RbInGeCl6 [P-1]
functional: r2SCAN
calculated energy gap: 3.25 eV

sodium strontium antimonide NaSrSb [P63/mmc]
functional: G0W0 with spin-orbit coupling
calculated energy gap: 1.07 eV

chalcopyrite CuGaS2 [I-42d]
functional: an optimally tuned hybrid with spin-orbit coupling
calculated energy gap: 2.34 eV
lab value: band gap 2.33 eV

BiGaO2(CO3) [P21/c]
functional: r²SCAN+rVV10
calculated energy gap: 4.29 eV